First-principles data

PBEsol with the coupling to phonons gives Ac2Cu [P-3m1] a Sommerfeld constant γ of 16.94 mJ/(mol K²).